DFT results

monoclinic HfO2 (011) twin boundary, Si on Hf site, substituting for Hf 1.9 Å from the boundary plane, charge state 0, 1 solute per 1.13 nm² by r2SCAN (remark: not checked against measurements) => segregation energy from a substitutional site in bulk HfO2 (negative if bound) -0.46 eV